Compound; Symmetry; Functional; Shear modulus (Hill average) [GPa]; Young's modulus (Hill average) [GPa]; Elastic constant C11 [GPa]; Elastic constant C12 [GPa]; Elastic constant C13 [GPa]; Elastic constant C33 [GPa]
MgGa₂P₂; P6₃/mmc; PET-OMAD-S (machine-learned potential); 40.73; 102.3; 133.1; 42.15; 36.65; 130.9